Relaxed structures from a DFT study of an O vacancy near the interface of HfO2/SiO2 on Si0.75Ge0.25(001) strained to Si

They can include metastable forms and reference structures, such as a clean host or a free molecule. Learned potentials proposed many of the starting structures, and made any amorphous part.

A periodic cell (Ge22H4Hf33O129Si100, charge -2), relaxed in r2SCAN:
288
Lattice="10.8885 0 0 0 10.8885 0 1.0626 -0.3853 38.1647" pbc="T T T"
O 2.854 2.774 0.075
O 8.327 8.139 0.126
Si 4.058 3.874 0.24
Si 9.487 9.28 0.22
Si 1.608 1.758 0.348
Si 2.013 7.074 0.312
Si 4.087 9.4 0.315
Si 7.217 6.991 0.428
Si 7.511 1.812 0.512
Si 9.152 3.576 0.518
Si 0.26 8.152 1.522
Ge 2.843 0.071 1.571
Si 5.689 2.79 1.629
Si 8.529 0.063 1.655
Si 3.085 5.522 1.655
Ge 5.607 8.193 1.662
Ge 0.086 2.767 1.789
Ge 8.317 5.402 1.76
Si 4.316 1.39 2.969
Ge 1.579 4.225 3.027
Si 9.829 6.8 2.99
Si 1.538 9.531 2.999
Ge 7.042 9.627 3.006
Si 4.353 6.814 3.137
Si 9.788 1.3 3.197
Si 6.931 4.101 3.163
Si 5.634 0.06 4.402
Ge 2.954 2.746 4.389
Si 8.371 2.724 4.444
Si 2.937 8.213 4.394
Ge 8.428 8.168 4.381
Si 0.283 -0.033 4.489
Si 0.224 5.524 4.463
Si 5.67 5.489 4.537
Si 1.609 1.373 5.837
Si 7.002 1.385 5.784
Si 4.286 4.12 5.816
Si 9.759 4.108 5.809
Si 1.593 6.868 5.786
Si 9.774 9.535 5.804
Si 4.311 9.564 5.802
Si 7.063 6.836 5.859
Ge 8.39 0.021 7.162
Si 2.992 0.058 7.195
Si 0.235 2.744 7.186
Ge 5.642 2.737 7.172
Ge 2.94 5.501 7.189
Si 8.44 5.487 7.198
Ge 0.208 8.166 7.196
Si 5.684 8.208 7.193
Si 4.328 1.384 8.613
Si 9.773 1.38 8.563
Si 1.572 4.123 8.572
Ge 7.03 4.137 8.578
Si 4.355 6.829 8.584
Si 9.759 6.811 8.624
Ge 1.599 9.58 8.579
Si 7.041 9.552 8.586
Si 11.065 0.012 9.939
Si 2.992 2.816 9.917
Si 5.728 0.044 9.953
Ge 8.394 2.711 9.99
Si 5.675 5.492 9.981
Si 11.132 5.469 9.971
Ge 3.004 8.184 9.996
Si 8.402 8.2 9.965
Si 1.596 1.41 11.141
Si 9.735 4.154 11.315
Si 7.031 6.853 11.329
Si 4.436 9.566 11.319
Si 7.037 1.337 11.441
Si 4.357 4.129 11.389
Si 1.597 6.809 11.375
Si 9.731 9.551 11.392
Ge 3.014 0.125 12.51
Ge 11.096 2.68 12.537
Si 3.039 5.55 12.741
Ge 8.391 5.518 12.747
Si 11.12 8.178 12.728
Si 8.363 -0.039 12.839
Si 5.706 2.751 12.795
Ge 5.741 8.216 12.798
Ge 1.614 4.069 13.888
Si 1.691 9.613 13.867
Si 9.803 1.338 14.043
Si 4.34 1.329 14.097
Si 7.029 4.14 14.196
Si 4.305 6.933 14.233
Si 9.793 6.864 14.193
Ge 7.118 9.491 14.466
Si 2.677 2.489 15.226
Si 0.567 0.195 15.261
Si 8.752 2.971 15.317
Si 10.979 5.185 15.255
Si 3.283 8.789 15.364
Si 5.094 10.417 15.426
Si 5.916 5.799 15.517
O 1.599 1.37 15.749
O 9.882 4.065 15.834
Si 8.396 7.809 15.913
O 7.141 6.737 16.089
H 0.874 5.764 16.369
O 8.181 2.177 16.64
O 3.078 3.281 16.591
O 11.146 10.266 16.662
H 5.303 -0.023 16.837
O 2.444 8.663 16.817
O 5.101 5.392 16.881
Si 1.204 9.35 17.629
O 6.454 3.513 18.035
Si 7.839 2.678 18.135
Si 2.577 3.33 18.122
O 9.985 5.852 18.117
O 1.051 3.925 18.241
Si 9.649 7.451 18.188
O 11.086 8.226 18.225
Si 5.29 4.611 18.27
O 2.651 1.843 18.735
O 9.201 3.414 18.666
O 3.81 4.166 18.808
Si 10.474 4.447 18.784
O 1.847 10.214 18.848
O 7.413 1.453 19.08
O 5.924 5.531 19.447
Si 2.011 0.712 19.678
O 8.93 7.712 19.689
O 11.412 1.268 20.053
O 6.619 10.039 20.104
Si 7.49 0.51 20.376
O 10.696 4.712 20.357
O 9.087 0.223 20.561
O 2.87 0.527 21.032
Si 6.355 5.144 20.96
Si 10.334 1.005 21.199
O 7.795 4.483 21.235
Si 9.16 7.952 21.289
Hf 5.962 8.765 21.44
O 5.253 4.113 21.594
O 6.342 6.62 21.658
O 10.35 8.892 21.663
O 7.046 1.178 21.77
O 3.227 5.716 21.825
O 9.986 2.389 22.044
Hf 9.69 4.44 21.964
O 4.106 8.197 22.008
O 7.834 8.539 22.148
O 9.275 6.548 22.167
O 2.815 3.109 22.319
O 1.515 7.647 22.295
Si 3.861 4.324 22.354
O 10.954 0.231 22.485
Si 2.984 7.15 22.516
O 5.384 10.228 22.706
Hf 3.112 1.003 22.948
Hf 11.531 9.19 23.24
O 11.258 4.788 23.29
O 2.531 9.917 23.423
Hf 7.558 6.618 23.458
Hf 6.563 0.819 23.667
O 4.897 1.929 23.692
O 1.529 1.779 23.867
O 3.815 4.554 24.014
O 6.436 4.994 23.968
Hf 10.388 1.506 24.106
O 8.37 1.969 24.141
O 8.825 4.853 24.087
O 3.318 7.177 24.188
O 5.852 7.597 24.17
Hf 1.807 3.789 24.321
Hf 4.4 9.176 24.265
O 11.425 7.803 24.794
Hf 10.398 6.005 24.879
O 8.698 7.438 24.918
O 10.6 10.573 24.887
O 6.167 10.127 25.041
Hf 5.009 5.912 25.131
O 3.668 0.319 25.171
Hf 7.457 3.585 25.153
O 10.954 3.05 25.405
O 1.346 5.459 25.609
O 6.541 1.66 25.678
Hf 4.485 2.188 25.811
O 2.656 2.997 26.065
O 5.551 4.006 26.092
Hf 2.117 7.3 26.156
O 3.678 8.746 26.169
O 6.662 6.271 26.467
O 3.724 6.012 26.658
O 8.553 9.766 26.665
O 9.759 5.988 26.754
Hf 6.737 -0.252 26.904
Hf 8.261 7.591 26.917
Hf 10.475 10.398 26.936
O 1.416 0.759 27.01
O 7.962 3.749 27.043
O 1.242 9.103 27.011
Hf 2.995 10.464 27.03
O 9.89 1.437 27.184
Hf 0.904 2.699 27.305
O 4.68 0.887 27.48
O 6.482 8.787 27.711
Hf 6.474 4.911 28.031
O 1.899 6.886 28.216
O 9.941 7.948 28.154
O 7.236 1.127 28.334
O 10.351 3.906 28.35
Hf 8.836 2.485 28.514
O 2.197 3.788 28.477
O 4.855 3.708 28.644
Hf 3.354 5.461 28.645
O 7.992 6.166 28.692
Hf 9.924 5.852 28.885
O 5.193 6.395 28.995
O 2.733 9.707 29.008
O 10.586 10.325 29.03
Hf 11.692 8.505 29.12
Hf 5.556 1.88 29.316
O 0.894 1.863 29.508
O 7.265 3.467 29.541
Hf 5.744 8.323 29.535
O 5.375 10.474 29.791
O 3.695 1.498 30.031
Hf 2.332 2.967 30.349
O 11.024 6.939 30.262
O 9.242 1.871 30.415
O 2.865 5.118 30.535
O 7.357 8.205 30.528
Hf 10.869 0.485 30.731
Hf 3.571 10.352 30.655
O 9.511 4.65 30.896
O 4.378 8.467 31.04
O 0.899 9.355 31.037
O 5.825 2.499 31.378
Hf 7.895 3.235 31.53
O 1.924 0.849 31.753
O 1.033 3.677 31.811
Si 10.551 4.491 32.113
Si 7.688 8.405 32.095
O 3.485 3.38 32.218
O 7.056 4.924 32.23
Hf 11.143 7.865 32.294
O 9.857 0.094 32.431
O 2.37 7.207 32.414
O 9.15 7.846 32.36
O 7.439 9.952 32.472
Hf 2.488 5.177 32.613
Si 4.816 2.597 32.661
O 7.783 1.707 32.779
O 11.212 5.807 32.768
O 6.482 7.588 32.914
O 3.191 9.833 32.85
O 4.242 1.115 33.031
Si 8.386 0.249 33.08
Si 2.73 0.472 33.14
O 4.709 5.94 33.095
Hf 4.033 7.947 33.109
O 9.744 3.579 33.223
Si 6.359 5.933 33.248
O 5.424 3.312 33.998
O 11.176 8.714 34.088
O 1.914 0.781 34.463
O 2.427 5.192 34.576
O 8.247 0.067 34.703
O 7.172 5.836 34.661
Si 9.967 3.43 34.885
O 3.399 7.606 34.967
O 11.496 2.879 35.218
O 8.774 2.501 35.418
O 9.623 4.91 35.423
O 9.244 7.465 35.397
O 3.476 2.542 35.477
Si 5.103 2.796 35.535
Si 10.744 8.134 35.527
Si 1.947 1.956 35.595
Si 8.474 6.057 35.628
Si 2.429 6.442 35.604
Si 7.793 1.235 35.727
O 6.181 1.561 35.662
O 11.805 6.964 35.87
O 5.443 3.789 36.783
O 10.815 9.204 36.776
O 1.864 1.265 37.055
O 2.845 5.881 37.072
O 7.867 5.986 37.13
O 8.118 0.772 37.227
H 5.804 9.588 37.271
H 10.703 3.625 37.358
O 4.038 7.92 37.982

A periodic cell (Ge22H4Hf33O129Si100, charge -1, net moment 1 μB), relaxed in r2SCAN:
288
Lattice="10.8885 0 0 0 10.8885 0 1.0626 -0.3853 38.1647" pbc="T T T"
O 2.854 2.771 0.074
O 8.328 8.139 0.123
Si 4.059 3.87 0.236
Si 9.489 9.28 0.215
Si 1.606 1.757 0.343
Si 2.013 7.071 0.308
Si 4.086 9.399 0.305
Si 7.219 6.991 0.42
Si 7.512 1.812 0.505
Si 9.154 3.58 0.507
Si 0.26 8.15 1.518
Ge 2.843 0.068 1.564
Si 5.69 2.787 1.627
Si 8.528 0.062 1.651
Si 3.084 5.518 1.652
Ge 5.606 8.192 1.654
Ge 0.085 2.768 1.782
Ge 8.318 5.402 1.755
Si 4.314 1.387 2.964
Ge 1.577 4.223 3.022
Si 9.827 6.801 2.987
Si 1.538 9.532 2.994
Ge 7.04 9.625 2.998
Si 4.352 6.814 3.131
Si 9.786 1.302 3.192
Si 6.933 4.101 3.158
Si 5.634 0.057 4.4
Ge 2.953 2.747 4.385
Si 8.37 2.724 4.446
Si 2.935 8.212 4.392
Ge 8.424 8.17 4.378
Si 0.28 -0.032 4.488
Si 0.224 5.522 4.46
Si 5.67 5.486 4.536
Si 1.608 1.374 5.834
Si 7.001 1.382 5.782
Si 4.284 4.119 5.813
Si 9.759 4.107 5.808
Si 1.592 6.867 5.783
Si 9.769 9.535 5.802
Si 4.31 9.562 5.799
Si 7.062 6.837 5.856
Ge 8.387 0.021 7.165
Si 2.99 0.056 7.195
Si 0.235 2.744 7.189
Ge 5.641 2.736 7.172
Ge 2.938 5.5 7.19
Si 8.438 5.485 7.2
Ge 0.207 8.165 7.195
Si 5.683 8.208 7.196
Si 4.326 1.384 8.613
Si 9.77 1.382 8.565
Si 1.572 4.122 8.575
Ge 7.029 4.135 8.579
Si 4.351 6.831 8.586
Si 9.756 6.813 8.626
Ge 1.597 9.579 8.578
Si 7.04 9.551 8.589
Si 11.064 0.011 9.943
Si 2.989 2.815 9.922
Si 5.726 0.046 9.957
Ge 8.391 2.714 9.994
Si 5.673 5.49 9.984
Si 11.131 5.47 9.975
Ge 2.999 8.187 9.998
Si 8.398 8.2 9.97
Si 1.593 1.41 11.145
Si 9.732 4.154 11.319
Si 7.028 6.852 11.333
Si 4.43 9.569 11.32
Si 7.034 1.341 11.444
Si 4.354 4.128 11.392
Si 1.596 6.812 11.378
Si 9.729 9.55 11.396
Ge 3.01 0.126 12.517
Ge 11.094 2.682 12.543
Si 3.036 5.55 12.746
Si 11.119 8.178 12.734
Si 8.359 -0.038 12.844
Si 5.704 2.752 12.803
Ge 8.388 5.519 12.754
Ge 5.738 8.22 12.8
Ge 1.611 4.071 13.894
Si 1.689 9.613 13.872
Si 9.799 1.341 14.048
Si 4.338 1.329 14.104
Si 7.027 4.141 14.203
Si 4.302 6.935 14.234
Si 9.789 6.868 14.199
Ge 7.113 9.492 14.469
Si 2.675 2.49 15.231
Si 0.564 0.198 15.265
Si 8.75 2.972 15.325
Si 10.976 5.189 15.261
Si 3.279 8.787 15.371
Si 5.091 10.416 15.435
Si 5.913 5.803 15.521
O 1.596 1.371 15.755
O 9.88 4.068 15.839
Si 8.391 7.814 15.917
O 7.139 6.739 16.093
H 0.871 5.769 16.375
O 8.184 2.179 16.649
O 3.078 3.287 16.593
O 11.14 10.265 16.663
H 5.297 -0.022 16.845
O 2.436 8.658 16.82
O 5.092 5.401 16.883
Si 1.197 9.348 17.63
O 6.463 3.535 18.034
Si 7.84 2.689 18.141
Si 2.577 3.337 18.123
O 9.976 5.857 18.121
O 1.052 3.934 18.242
Si 9.641 7.457 18.191
O 11.078 8.23 18.233
Si 5.288 4.62 18.271
O 2.646 1.849 18.735
O 9.205 3.416 18.677
O 3.812 4.167 18.813
Si 10.476 4.455 18.783
O 1.844 10.215 18.845
O 7.403 1.472 19.092
O 5.917 5.545 19.449
Si 2.001 0.715 19.668
O 8.923 7.719 19.696
O 11.403 1.27 20.046
O 6.611 10.055 20.117
Si 7.479 0.53 20.385
O 10.7 4.724 20.357
O 9.073 0.238 20.582
O 2.86 0.529 21.025
Si 6.352 5.157 20.957
Si 10.333 1.015 21.2
O 7.794 4.501 21.238
Si 9.157 7.963 21.292
Hf 5.962 8.775 21.444
O 5.254 4.122 21.594
O 6.337 6.632 21.66
O 10.344 8.906 21.67
O 7.024 1.197 21.778
O 3.227 5.73 21.813
Hf 9.691 4.451 21.957
O 4.11 8.21 22.034
O 9.989 2.398 22.05
O 9.276 6.56 22.175
O 7.829 8.549 22.156
O 2.815 3.116 22.316
Si 3.858 4.335 22.343
O 1.515 7.659 22.294
O 10.966 0.243 22.483
Si 2.981 7.156 22.517
O 5.362 10.25 22.714
Hf 3.103 1.003 22.928
Hf 11.529 9.198 23.241
O 11.26 4.798 23.289
O 2.53 9.926 23.432
Hf 7.558 6.62 23.456
Hf 6.543 0.831 23.669
O 4.866 1.933 23.718
O 1.542 1.786 23.867
O 3.808 4.572 24.002
O 6.441 4.995 23.966
Hf 10.392 1.514 24.103
O 8.369 1.964 24.146
O 8.829 4.854 24.089
O 3.314 7.18 24.192
O 5.851 7.598 24.18
Hf 1.807 3.801 24.314
Hf 4.402 9.17 24.261
O 11.427 7.806 24.796
Hf 10.398 6.01 24.879
O 8.698 7.436 24.922
O 10.597 10.578 24.882
O 6.178 10.131 25.035
Hf 5.011 5.908 25.128
O 3.673 0.316 25.19
Hf 7.469 3.591 25.152
O 10.963 3.051 25.403
O 1.347 5.458 25.612
O 6.544 1.657 25.683
Hf 4.504 2.18 25.847
O 2.676 2.988 26.044
O 5.554 3.995 26.077
Hf 2.122 7.298 26.151
O 3.682 8.751 26.167
O 6.666 6.26 26.471
O 3.728 6.007 26.653
O 8.565 9.755 26.665
O 9.756 5.982 26.753
Hf 6.774 -0.257 26.898
Hf 8.266 7.574 26.921
Hf 10.487 10.399 26.934
O 1.422 0.757 26.999
O 7.964 3.742 27.046
O 1.248 9.101 27.01
Hf 2.989 10.455 27.04
O 9.894 1.434 27.182
Hf 0.909 2.697 27.303
O 4.664 0.873 27.487
O 6.463 8.802 27.704
Hf 6.48 4.902 28.037
O 1.91 6.886 28.213
O 9.944 7.935 28.159
O 7.234 1.122 28.331
O 10.358 3.901 28.345
Hf 8.845 2.481 28.52
O 2.212 3.778 28.465
O 4.875 3.665 28.613
Hf 3.351 5.459 28.64
O 7.994 6.16 28.694
Hf 9.927 5.844 28.895
O 5.196 6.38 28.994
O 2.744 9.704 29.008
O 10.593 10.319 29.023
Hf 11.694 8.499 29.122
Hf 5.569 1.868 29.348
O 0.9 1.856 29.499
O 7.274 3.46 29.549
Hf 5.742 8.318 29.538
O 5.38 10.475 29.805
O 3.7 1.494 30.039
Hf 2.334 2.961 30.349
O 11.037 6.929 30.258
O 9.251 1.865 30.414
O 2.874 5.104 30.527
O 7.358 8.201 30.519
Hf 10.875 0.478 30.732
Hf 3.574 10.348 30.664
O 9.519 4.65 30.888
O 4.378 8.46 31.035
O 0.903 9.349 31.033
O 5.83 2.492 31.385
Hf 7.907 3.233 31.542
O 1.925 0.845 31.752
O 1.036 3.674 31.806
Si 10.557 4.49 32.108
Si 7.692 8.398 32.088
O 3.488 3.374 32.216
O 7.057 4.918 32.227
O 9.154 7.837 32.348
Hf 11.147 7.861 32.297
O 9.862 0.085 32.426
O 2.375 7.201 32.41
O 7.445 9.944 32.467
Hf 2.495 5.173 32.614
Si 4.815 2.592 32.666
O 7.789 1.697 32.775
O 11.216 5.804 32.767
O 3.191 9.828 32.847
O 6.483 7.582 32.905
O 4.242 1.108 33.03
Si 8.391 0.239 33.078
Si 2.729 0.467 33.141
O 4.709 5.935 33.091
Hf 4.035 7.942 33.113
O 9.74 3.577 33.211
Si 6.36 5.928 33.245
O 5.426 3.308 33.999
O 11.178 8.712 34.085
O 1.912 0.775 34.462
O 2.427 5.187 34.574
O 8.249 0.059 34.7
O 7.172 5.834 34.657
Si 9.966 3.427 34.877
O 3.399 7.599 34.965
O 11.495 2.876 35.207
O 8.772 2.498 35.407
O 9.624 4.908 35.411
O 9.245 7.464 35.391
O 3.476 2.538 35.472
Si 5.104 2.791 35.535
Si 10.744 8.131 35.524
Si 1.945 1.954 35.591
Si 8.476 6.055 35.622
Si 2.427 6.436 35.603
Si 7.794 1.231 35.721
O 6.181 1.555 35.659
O 11.804 6.961 35.867
O 5.444 3.785 36.782
O 10.817 9.203 36.771
O 1.86 1.267 37.052
O 2.843 5.875 37.07
O 7.871 5.982 37.124
O 8.122 0.772 37.222
H 10.705 3.627 37.347
H 5.802 9.586 37.261
O 4.038 7.915 37.976

A periodic cell (Ge22H4Hf33O129Si100, charge +2), relaxed in r2SCAN:
288
Lattice="10.8885 0 0 0 10.8885 0 1.0626 -0.3853 38.1647" pbc="T T T"
O 2.839 2.734 0.081
O 8.301 8.105 0.137
Si 4.042 3.833 0.23
Si 9.466 9.24 0.216
Si 1.586 1.72 0.315
Si 1.984 7.022 0.3
Si 4.053 9.354 0.28
Si 7.196 6.946 0.395
Si 7.493 1.771 0.483
Si 9.129 3.537 0.486
Ge 2.805 0.019 1.537
Si 0.226 8.095 1.506
Si 8.492 0.015 1.637
Si 5.662 2.73 1.608
Si 3.052 5.466 1.643
Ge 5.568 8.134 1.623
Ge 8.281 5.349 1.732
Ge 0.05 2.707 1.758
Si 4.273 1.331 2.933
Ge 1.535 4.164 2.989
Si 9.787 6.744 2.96
Si 1.501 9.479 2.969
Ge 6.995 9.57 2.959
Si 6.896 4.046 3.133
Si 4.317 6.763 3.109
Si 9.747 1.25 3.174
Ge 2.903 2.685 4.348
Ge 8.371 8.111 4.335
Si 5.585 -0.013 4.364
Si 8.321 2.663 4.426
Si 0.174 5.452 4.427
Si 2.887 8.149 4.367
Si 5.623 5.421 4.512
Si 0.231 10.791 4.469
Si 6.946 1.31 5.744
Si 1.539 6.793 5.747
Si 1.561 1.315 5.798
Si 4.226 4.049 5.777
Si 9.71 4.043 5.775
Si 7.016 6.782 5.813
Si 4.26 9.495 5.762
Si 9.707 9.463 5.769
Ge 8.317 -0.059 7.132
Ge 5.57 2.65 7.131
Si 2.937 -0.017 7.157
Si 11.066 2.674 7.155
Ge 2.866 5.412 7.158
Si 8.378 5.419 7.156
Si 5.626 8.135 7.158
Ge 11.027 8.075 7.155
Si 9.699 1.31 8.515
Ge 6.958 4.062 8.507
Si 4.282 6.752 8.527
Ge 1.525 9.502 8.511
Si 4.253 1.309 8.586
Si 1.511 4.031 8.557
Si 9.691 6.725 8.598
Si 6.968 9.475 8.562
Si 11.006 -0.062 9.889
Si 5.647 -0.032 9.937
Ge 8.302 2.644 9.918
Si 2.904 2.709 9.922
Si 5.58 5.378 9.921
Ge 2.905 8.097 9.918
Si 8.326 8.115 9.931
Si 11.052 5.364 9.958
Si 1.504 1.303 11.157
Si 6.943 6.736 11.245
Si 9.668 3.999 11.289
Si 1.536 6.721 11.313
Si 4.274 9.511 11.251
Si 9.669 9.482 11.325
Si 6.954 1.312 11.385
Si 4.275 4.029 11.367
Ge 2.887 0.014 12.563
Ge 10.985 2.524 12.585
Ge 5.545 8.057 12.636
Si 11.092 8.131 12.643
Si 8.336 -0.035 12.74
Ge 8.248 5.349 12.665
Si 2.918 5.422 12.706
Si 5.608 2.654 12.806
Ge 1.507 3.942 13.893
Si 9.773 6.726 13.974
Si 1.6 9.48 13.957
Si 4.207 1.259 14.129
Ge 6.85 9.571 14.115
Si 9.736 1.183 14.176
Si 6.954 4.011 14.222
Si 4.184 6.809 14.171
Si 7.997 7.762 14.993
Si 10.9 5.124 15.235
Si 2.533 2.378 15.309
Si 8.703 2.889 15.388
Si 3.229 8.629 15.406
Si 4.975 10.322 15.414
Si 0.502 -0.021 15.464
Si 5.787 5.701 15.458
O 7.033 6.761 15.817
O 1.501 1.222 15.865
O 9.821 4.027 15.867
H 0.823 5.776 16.283
O 2.94 3.232 16.634
O 8.193 2.176 16.769
H 5.393 10.687 16.796
O 5.048 5.471 16.892
O 2.521 8.465 16.912
O 11.212 9.982 16.869
Si 1.37 9.162 17.844
O 9.988 5.921 17.92
O 6.493 3.685 17.994
Si 7.804 2.773 18.218
Si 2.572 3.299 18.202
Si 5.274 4.706 18.295
O 1.034 3.919 18.391
Si 10.446 4.516 18.681
O 0.582 7.97 18.675
O 2.642 1.833 18.831
O 9.188 3.515 18.761
O 3.814 4.173 18.806
O 2.076 10.145 18.916
O 7.279 1.632 19.192
Si 10.336 6.94 19.157
O 5.878 5.651 19.459
Si 2.096 0.643 19.783
O 9.141 7.706 19.931
O 10.628 5.479 20.114
O 0.581 1.032 20.156
O 6.596 10.154 20.156
Si 7.455 0.633 20.441
O 9.05 0.37 20.538
Si 6.364 5.325 20.973
O 2.985 0.552 21.12
Si 10.28 1.166 21.221
O 7.853 4.765 21.23
O 10.032 2.757 21.529
Si 9.217 8.17 21.51
Hf 5.941 8.904 21.509
O 5.301 4.267 21.623
O 6.355 6.801 21.661
O 10.394 9.164 21.744
O 7.038 1.287 21.845
O 3.222 5.819 21.845
Hf 9.739 4.639 21.986
O 4.096 8.308 22.047
O 7.84 8.711 22.243
O 1.499 7.76 22.342
O 2.889 3.184 22.364
Si 3.897 4.44 22.38
O 9.408 6.774 22.367
Si 2.971 7.253 22.552
O 10.651 0.544 22.677
O 5.339 10.371 22.777
Hf 3.175 1.098 23.021
O 11.343 4.87 23.244
Hf 0.666 9.334 23.353
Hf 7.575 6.727 23.494
O 2.532 10.028 23.48
Hf 6.601 0.892 23.733
O 4.939 2.03 23.795
O 1.539 1.844 23.905
O 3.854 4.677 24.027
O 8.91 4.89 23.992
O 6.51 5.09 23.982
O 8.494 2.047 24.134
O 3.338 7.283 24.219
O 5.875 7.685 24.202
Hf 1.855 3.865 24.345
Hf 4.414 9.255 24.316
Hf 10.443 1.51 24.488
O 11.467 7.875 24.828
Hf 10.454 6.085 24.874
O 8.724 7.469 24.964
O 10.726 10.501 24.998
Hf 7.538 3.653 25.145
O 6.218 10.191 25.067
O 3.72 0.387 25.213
Hf 5.061 5.979 25.159
O 11.054 3.219 25.49
O 1.416 5.546 25.588
O 6.649 1.725 25.699
Hf 4.594 2.246 25.92
O 2.763 3.038 26.055
O 5.63 4.056 26.067
Hf 2.175 7.354 26.186
O 3.736 8.821 26.214
O 6.721 6.299 26.488
O 3.782 6.067 26.675
O 8.583 9.775 26.675
O 9.838 6.03 26.755
Hf 6.789 -0.253 26.947
O 1.448 0.797 26.997
O 9.906 1.438 27.003
O 8.054 3.785 27.026
Hf 8.311 7.61 26.963
Hf 10.5 10.338 27.036
O 1.321 9.134 27.065
Hf 3.02 10.511 27.089
Hf 1.016 2.747 27.361
O 4.749 0.875 27.5
O 6.51 8.8 27.724
Hf 6.558 4.92 28.04
O 10.023 8.032 28.138
O 7.313 1.129 28.34
O 10.424 3.909 28.346
O 1.982 6.923 28.254
Hf 8.917 2.469 28.483
O 2.312 3.815 28.481
O 4.967 3.645 28.559
Hf 3.424 5.506 28.666
O 8.077 6.193 28.692
Hf 10.002 5.854 28.896
O 5.279 6.373 29.013
O 2.789 9.766 29.047
O 10.646 10.382 29.07
Hf 0.879 8.527 29.172
Hf 5.652 1.888 29.369
O 0.973 1.895 29.48
O 7.369 3.47 29.519
Hf 5.803 8.319 29.568
O 5.466 10.488 29.81
O 3.779 1.522 30.035
O 11.08 6.951 30.257
O 9.326 1.893 30.386
Hf 2.407 2.982 30.37
O 2.951 5.117 30.54
O 7.427 8.187 30.524
Hf 3.671 10.381 30.689
Hf 10.944 0.527 30.773
O 9.583 4.68 30.871
O 4.427 8.473 31.039
O 0.928 9.374 31.067
O 5.886 2.541 31.375
Hf 7.977 3.263 31.531
O 1.996 0.877 31.743
O 1.087 3.691 31.802
Si 10.609 4.512 32.102
Si 7.741 8.403 32.097
O 3.534 3.384 32.227
O 7.097 4.94 32.197
Hf 11.185 7.879 32.327
O 9.91 0.124 32.437
O 2.417 7.222 32.42
O 9.197 7.84 32.375
O 7.495 9.958 32.433
Hf 2.547 5.193 32.623
O 7.828 1.714 32.744
Si 4.874 2.614 32.663
O 11.265 5.819 32.77
O 3.247 9.847 32.849
O 6.519 7.596 32.906
O 4.31 1.118 33.007
Si 8.424 0.257 33.06
Si 2.791 0.488 33.139
O 4.742 5.946 33.08
Hf 4.075 7.955 33.136
O 9.77 3.59 33.184
Si 6.395 5.938 33.226
O 5.465 3.328 34.003
O 11.207 8.729 34.108
O 1.948 0.783 34.442
O 2.456 5.176 34.575
O 7.2 5.824 34.637
O 8.26 0.062 34.676
Si 9.987 3.424 34.855
O 3.432 7.583 34.98
O 11.515 2.878 35.188
O 8.793 2.494 35.388
O 9.652 4.903 35.397
O 9.266 7.455 35.396
O 3.497 2.538 35.467
Si 5.123 2.793 35.527
Si 10.762 8.124 35.532
Si 1.963 1.96 35.57
Si 8.498 6.042 35.602
Si 2.446 6.422 35.604
Si 7.809 1.23 35.696
O 6.197 1.557 35.651
O 11.829 6.959 35.872
O 5.446 3.77 36.795
O 10.814 9.183 36.791
O 1.855 1.257 37.025
O 2.836 5.824 37.068
O 7.875 5.946 37.099
O 8.129 0.75 37.195
H 5.772 9.543 37.241
H 10.689 3.587 37.332
O 3.996 7.875 37.978
